DFT results

The reaction Mo(CO)6 → Mo(CO)5* + CO* at a full inhibitor layer of (dimethylamino)dimethyl(octyl)silane (bound by SiMe2(nOct)(NMe2) → SiC12H28N* + ½ H2; 1.1 per nm²) on bare TiN(100) (1.78 nm² cell, gas at 10 Pa) was studied in transition-state theory on rev-vdW-DF2//r2SCAN+rVV10 (remark: not checked against measurements; from a constrained structure, not a true saddle; with estimated vibrations), where its Arrhenius activation energy of the reaction from the adsorbed state (250 °C) equals 0.29 eV, its log10 of the rate constant of the reaction from the adsorbed state in s⁻¹ (250 °C) equals 10.3 and its log10 of the forward rate per site in s⁻¹, ignoring the reverse reaction (250 °C) equals 2.5.
The reaction C2H5S* → C2H5* + S* at a full inhibitor layer of diethyl disulfide (bound by Et2S2 → 2 C2H5S*; 2.6 per nm²) on Mo(110) (clean surface) (A = 1.54 nm² per cell) was studied in r2SCAN+rVV10, where its S-C distance at the transition state (a bond that the reaction breaks) equals 2.26 Å, its lower bound on the transition state's imaginary frequency equals 357 cm-1 and its zero-point correction to the activation barrier equals -0.09 eV.
Bis(N,N'-diisopropylacetamidinato)manganese adsorbed on a full inhibitor layer of (dimethylamino)trimethylsilane (bound by SiMe3(NMe2) + H* → SiC3H9* + C2H7N; 2.8 per nm²) on OH-terminated amorphous SiO2 (4.1 OH nm⁻²) (at a gas pressure of 10 Pa, in a 1.45 nm² simulation cell) was studied in transition-state theory on ωB97M-V//r2SCAN+rVV10 (remark: not checked against measurements; one patch of a glass that a learned potential made; the slab has a lower form; with estimated vibrations), where its log10 of the equilibrium fractional coverage by the intact molecule, ignoring reactions (250 °C) equals -6.6.
The reaction [C6H6N]* + Ru(EtCp)2 → EtCp* + [C6H6N]Ru(EtCp) (Ru(EtCp)2 = bis(ethylcyclopentadienyl)ruthenium) at a full inhibitor layer of aniline (bound by aniline → C6H6N* + ½ H2; 5.4 per nm²), less one molecule per cell, on Cu(111) (clean surface) (A = 1.48 nm² per cell) was studied in optB88-vdW//r2SCAN+rVV10 (remark: not checked against measurements; a surface atom is drawn up, over an unknown barrier), where its reaction energy (from the separated reactants to the separated products) equals 3.59 eV.
Within transition-state theory on optB88-vdW//r2SCAN+rVV10, tetraisopropoxohafnium adsorbed on a full inhibitor layer of butanethiol (bound by BuSH → C4H9S* + ½ H2; 6.1 per nm²), less one molecule per cell, on W(110) (clean surface) (at a gas pressure of 10 Pa, in a 1.48 nm² simulation cell) (remark: not checked against measurements; the reference layer relaxed to a lower form; with estimated vibrations) is found to have a log10 of the equilibrium fractional coverage by the intact molecule, ignoring reactions (250 °C) of -6.8.
The reaction Ru(EtCp)(NC4H4) → Ru(NC4H4)* + EtCp* (Ru(EtCp)(NC4H4) = (ethylcyclopentadienyl)(pyrrolyl)ruthenium) on Pt(111) (clean surface) (A = 1.07 nm² per cell) was studied in rev-vdW-DF2//r2SCAN+rVV10 (remark: not checked against measurements; its electronic state is in doubt), where its reaction energy (from the separated reactants to the adsorbed products) equals -2.27 eV.
The reaction Hf(NEtMe)4 → HfC12H32N4(H)* (in which the surface's O-H bond parts, with what it took from the surface in brackets; Hf(NEtMe)4 = tetrakis(ethylmethylamido)hafnium) at a full inhibitor layer of ethanol (bound by EtOH + OH* → C2H5O* + H2O; 5.9 per nm²), less one molecule per cell, on OH-terminated amorphous HfO2 (6.7 OH nm⁻²) (A = 1.19 nm² per cell) was studied in HSE06-D3(BJ)//r2SCAN+rVV10 (remark: not checked against measurements; an unconfirmed saddle; one patch of a glass that a learned potential made), where its transition-state energy (relative to the separated reactants) equals -0.31 eV and its shift of the transition-state energy by the inhibitor (inhibited less uninhibited surface, each at its best site) equals 1.44 eV.
Within transition-state theory on r2SCAN+rVV10, the reaction [C2H3O2]* + MoO2Cl2 → Cl* + [C2H3O2]MoO2Cl* at a full inhibitor layer of acetic acid (bound by AcOH → C2H3O2* + ½ H2; 5.2 per nm²) on pristine cubic TaN(100), distorted (at a gas pressure of 10 Pa, in a 1.54 nm² simulation cell) (remark: not checked against measurements; an unconfirmed saddle; in the adsorbed product the ligand only bridges to the surface; its electronic state is in doubt; the adsorbed precursor is ionized, so this holds only at about one per cell; the ideal slab's distortion is peculiar to this cell; the product can fall back, so it assumes a further step that takes 1 s; with estimated vibrations) is found to have a log10 of the net rate per site in s⁻¹, ignoring competing reactions (250 °C) of -9.0, a log10 of the net rate per site in s⁻¹, ignoring competing reactions (400 °C) of -10.3 and a log10 of the net rate per site in s⁻¹, ignoring competing reactions (550 °C) of -11.2.
The reaction N-H* + Rh(acac)3 → N-Rh(acac)2* + Hacac (Rh(acac)3 = tris(acetylacetonato)rhodium) on NH2/NH-terminated amorphous Si3N4 (4.3 NH2/nm², 4.3 NH/nm²) (at a gas pressure of 10 Pa, in a 2.33 nm² simulation cell) was studied in transition-state theory on ωB97M-V//r2SCAN+rVV10 (remark: r2SCAN+rVV10 missed its lab check on sticking probabilities; a lower path may exist; its edge-sharing tetrahedra may be unusually reactive; one patch of a glass that a learned potential made; the slab has a lower form), where its Arrhenius activation energy of the reaction from the adsorbed state (250 °C) equals 1.62 eV, its log10 of the rate constant of the reaction from the adsorbed state in s⁻¹ (250 °C) equals -3.3, its log10 of the reverse rate constant in s⁻¹ (250 °C) equals 6.3 and its log10 of the reaction probability per collision (250 °C) equals -12.4.
MoO2Cl2 adsorbed on a full inhibitor layer of aniline (bound by aniline + OH* → C6H6N* + H2O; 4.9 per nm²) on (0001) facet of wurtzite-type ZnO bearing 5.6 bridging hydroxyl (OH) groups per square nanometer (A = 1.44 nm² per cell) was studied in rev-vdW-DF2//r2SCAN+rVV10 (remark: not checked against measurements; the polar slab has an unscreened field), where its molecular adsorption energy (negative if bound) equals -0.30 eV.
Within rev-vdW-DF2//r2SCAN+rVV10, the reaction HfCl4 → HfCl3* + Cl* (opening one of the surface's Si-Si bonds) on Si0.5Ge0.5(100) with OH on each dimer's Si and H on its Ge, on alternate sides of the row (A = 1.22 nm² per cell) (remark: r2SCAN+rVV10 missed its lab check on barriers; a lower path may exist; one random arrangement of the alloy) is found to have an activation barrier (from the adsorbed state) of 2.56 eV and a transition-state energy (relative to the separated reactants) of 1.51 eV.
Within transition-state theory on optB88-vdW//r2SCAN+rVV10 (no better than guessing on published processes), the initial uptake of tricarbonyl(trimethylenemethane)ruthenium with no inhibitor on Si(110) capped with one H on every top Si atom, compared with amorphous SiO2 at 4.1 OH per nm² (precursor supplied at 10 Pa) (remark: r2SCAN+rVV10 missed its lab check on sticking probabilities; first steps on ideal surfaces, not a film's selectivity; one patch of a glass that a learned potential made; the reference surface relaxed to a lower form; the slab has a lower form; this approach missed its lab check on selectivity) is found to have a log10 of the uptake rate on H-terminated Si(110) over that on SiO2 (150 °C) of -13.7.
Within transition-state theory on rev-vdW-DF2//r2SCAN+rVV10, HfCl4 adsorbed on a full inhibitor layer of (dimethylamino)trimethylsilane (bound by SiMe3(NMe2) → SiC3H9* + C2H6N*; 1.1 per nm²), less one molecule per cell, on (2×2) oxygen-covered Ru(0001) surface (¼ ML in threefold hcp sites) (at a gas pressure of 10 Pa, in a 1.76 nm² simulation cell) (remark: not checked against measurements; with estimated vibrations) is found to have a log10 of the equilibrium fractional coverage by the intact molecule, ignoring reactions (250 °C) of 0.0.
The reaction Ru(dmbd)(CO)3 → Ru(dmbd)(CO)2* + CO (Ru(dmbd)(CO)3 = tricarbonyl(2,3-dimethylbutadiene)ruthenium) on Si(100)-2×1 fully covered by H–Si–Si–NH2 dimers with the same orientation along the row (at a gas pressure of 10 Pa, in a 1.18 nm² simulation cell) was studied in transition-state theory on r2SCAN+rVV10 (remark: this method missed its lab check on sticking probabilities), where its Arrhenius activation energy of the reaction from the adsorbed state (250 °C) equals 1.63 eV, its log10 of the prefactor of the reaction from the adsorbed state in s⁻¹ (250 °C) equals 13.1, its log10 of the rate constant of the reaction from the adsorbed state in s⁻¹ (250 °C) equals -2.6, its log10 of the reverse rate constant in s⁻¹ (250 °C) equals 8.4 and its log10 of the reaction probability per collision (250 °C) equals -15.5.
The reaction Ru(EtCp)2 → C14H17Ru* + H* (by C-H scission; Ru(EtCp)2 = bis(ethylcyclopentadienyl)ruthenium) on disordered RuO2 layer on Ru(0001), with 3.8 OH per nm² (a model of ruthenium's native oxide) (at a gas pressure of 10 Pa, in a 1.57 nm² simulation cell) was studied in transition-state theory on r2SCAN+rVV10 (remark: this method missed its lab check on sticking probabilities; a by-product's leaving isn't counted; an approximate top, which may be no true saddle; one patch of a glass that a learned potential made; the product can fall back, so it assumes a further step that takes 1 s), where its log10 of the net rate per site in s⁻¹, ignoring competing reactions (150 °C) equals 3.7, its log10 of the net rate per site in s⁻¹, ignoring competing reactions (250 °C) equals 3.1, its log10 of the net rate per site in s⁻¹, ignoring competing reactions (350 °C) equals 0.5 and its log10 of the net rate per site in s⁻¹, ignoring competing reactions (450 °C) equals -1.6.
The initial uptake of MoF6 with no inhibitor on bare WC(0001), ending in W versus amorphous Si3N4 with 4.3 NH2 and 4.3 NH per nm² (precursor at 10 Pa) was studied in transition-state theory on optB88-vdW//r2SCAN+rVV10 (no better than guessing on published processes) (remark: r2SCAN+rVV10 missed its lab check on sticking probabilities; first steps on ideal surfaces, not a film's selectivity; one patch of a glass that a learned potential made; the limits are for a further step that takes 1 s or no time; the slab has a lower form; this approach missed its lab check on selectivity; uptake on WC(0001) may be too high), where its lower limit of log10 of the uptake rate on WC(0001) over that on Si3N4 (550 °C) equals 1.4 and its upper limit of log10 of the uptake rate on WC(0001) over that on Si3N4 (550 °C) equals 2.4.
Within HSE06-D3(BJ)//r2SCAN+rVV10, the reaction O-H* + HfCp(NMe2)3 → O-Hf(C5H5)(NMe2)2* + HNMe2 (HfCp(NMe2)3 = (cyclopentadienyl)tris(dimethylamido)hafnium) on w-CoO(0001) with a bridging OH density of 5.7 × 10¹⁴ cm⁻² (Co native oxide model) (A = 1.40 nm² per cell) (remark: not checked against measurements) is found to have a reaction energy (from the separated reactants to the adsorbed products) of -3.02 eV, a reaction energy (from the separated reactants to the separated products) of -2.48 eV and a desorption energy of the gaseous product of 0.54 eV.
Within transition-state theory on rev-vdW-DF2//r2SCAN+rVV10, the reaction MoCl5 → MoCl4* + Cl* at a full inhibitor layer of pinacolborane (bound by HBpin + H* → BC6H12O2* + H2; 2.7 per nm²), less one molecule per cell, on OH-terminated amorphous Al2O3 (7.2 OH nm⁻²) (at a gas pressure of 10 Pa, in a 1.11 nm² simulation cell) (remark: not checked against measurements; from a constrained structure, not a true saddle; one patch of a glass that a learned potential made; the product can fall back, so it assumes a further step that takes 1 s; the slab has a lower form; with estimated vibrations) is found to have a log10 of the net rate per site in s⁻¹, ignoring competing reactions (250 °C) of -9.4, a log10 of the net rate per site in s⁻¹, ignoring competing reactions (400 °C) of -10.4 and a log10 of the net rate per site in s⁻¹, ignoring competing reactions (550 °C) of -11.0.
The reaction O-H* + MoF6 → O-MoF5* + HF on rutile SnO2(110) with 4.7 nm⁻² terminal OH and 4.7 nm⁻² bridging OH (A = 1.29 nm² per cell) was studied in optB88-vdW//r2SCAN+rVV10 (remark: r2SCAN+rVV10 missed its lab check on barriers; a lower path may exist; a proton moves first, over the path's highest saddle; includes a surface proton's move; other bonds change too; sensitive to the slab's thickness), where its activation barrier (from the adsorbed state) equals 0.24 eV.
The reaction [C4H9S]* + MoCl5 → Cl* + [C4H9S]MoCl4 at a full inhibitor layer of butanethiol (bound by BuSH → C4H9S* + H*; 3.6 per nm²) on clean CoSi2(111) surface with Si-Co-Si trilayer termination (at a gas pressure of 10 Pa, in a 1.10 nm² simulation cell) was studied in transition-state theory on optB88-vdW//r2SCAN+rVV10 (remark: not checked against measurements; each molecule is taken to wait as the bound ion; with estimated vibrations), where its log10 of the reaction probability per collision (400 °C) equals -7.5.
Within r2SCAN+rVV10, HfCl4 adsorbed on a full inhibitor layer of butylphosphonic acid (bound by BuPO3H2 + OH* → PC4H10O3* + H2O; 1.4 per nm²) on model native oxide of W: a-WO3, 4.1 OH nm⁻² (A = 1.46 nm² per cell) (remark: one patch of a glass that a learned potential made; the adsorbed precursor has a lower state, perhaps behind a barrier) is found to have a shortest distance from the molecule's Cl to an inhibitor's H of 2.02 Å, a shortest distance from the molecule's Hf to an inhibitor's O of 2.50 Å, a shortest distance from the molecule's Hf to the surface's O of 2.19 Å, a height of the precursor's Hf above the undisturbed layer's top heavy atom of -0.3 Å and a net Bader charge of the adsorbed molecule of -0.02 e.
Within transition-state theory on HSE06-D3(BJ)//r2SCAN+rVV10, the reaction Ru(EtCp)2 → C14H17Ru* + H* (by C-H scission; Ru(EtCp)2 = bis(ethylcyclopentadienyl)ruthenium) at a full inhibitor layer of acetic acid (bound by AcOH + OH* → C2H3O2* + H2O; 4.1 per nm²) on Mo native oxide, modeled as a-MoO3 with 4.1 OH/nm² (at a gas pressure of 10 Pa, in a 1.46 nm² simulation cell) (remark: not checked against measurements; a structure isn't fully relaxed; one patch of a glass that a learned potential made; other bonds change too; the reference layer relaxed to a lower form; with estimated vibrations) is found to have a log10 of the reverse rate constant in s⁻¹ (250 °C) of 6.7.